Computed values

DFT-r2SCAN predicts that Na₂ZrO₃ (sodium zirconate) [C2/c] has a shear modulus of 70 GPa and a Young's modulus of 172 GPa.
DFT-r2SCAN gives Li₃Mn₄Fe₂O₁₂ [P1̄] a shear modulus of 69 GPa and a Young's modulus of 178 GPa.
DFT-r2SCAN gives MgAu₂ [I4/mmm] a shear modulus of 22 GPa and a Young's modulus of 62 GPa.
r²SCAN+U predicts that Ba₈Ca₈Mo₇SeF₅₆ [P1] has a shear modulus of 18 GPa and a Young's modulus of 49 GPa.
DFT-r2SCAN gives Fe₆Ga₂Al [C2/m] a shear modulus of 65 GPa and a Young's modulus of 170 GPa.
DFT-r2SCAN gives HoCoGe [Pnma] a shear modulus of 61 GPa and a Young's modulus of 148 GPa.
DFT-r2SCAN gives KPd3Hg2 [P6/mmm] a shear modulus of 36 GPa and a Young's modulus of 94 GPa.
r²SCAN+rVV10 predicts that B2 TiBe has a shear modulus of 84 GPa and a Young's modulus of 208 GPa.